Calculated properties

With DFT (PBEsol), we obtain for ordered InP0.25Sb0.75 [Pmm2, #25] (+3.6% axial strain along [001] at fixed cross-section) a computed E_gap of 0.00 eV.